Relaxed structures from a DFT study of the aqueous cleavage of the Si-Cl bond of Si(SiH3)3-Cl (a cluster model of silicon after a halogen's etch) by HF2⁻; 3 further explicit waters

They can include metastable forms and fragments. Learned potentials proposed many of the starting structures.

An intermediate (1 Cl, 2 F, 16 H, 3 O and 4 Si atoms, charge -1, singlet), relaxed in B3LYP-D4 in a continuum of water:
26
pbc="F F F"
Si -0.299 2.551 -0.822
Si 1.189 1.125 0.284
Si 3.253 2.034 0.907
Si 0.256 -0.442 1.75
Cl 0.415 2.742 2.332
F -0.339 -3.626 -1.347
F 1.669 0.098 -1.022
O -0.31 -1.388 -2.212
O -2.593 -0.627 -1.004
O -2.522 -3.067 0.276
H -0.38 2.203 -2.273
H 0.125 3.972 -0.738
H -1.675 2.426 -0.273
H 3.268 3.512 0.755
H 4.348 1.495 0.044
H 3.599 1.692 2.311
H 0.365 -1.821 1.188
H -1.187 -0.18 1.987
H 0.963 -0.45 3.057
H -1.12 -0.981 -1.797
H 0.451 -0.884 -1.854
H -0.288 -2.662 -1.728
H -2.566 0.112 -0.377
H -2.646 -1.442 -0.447
H -2.246 -3.008 1.204
H -1.727 -3.382 -0.202
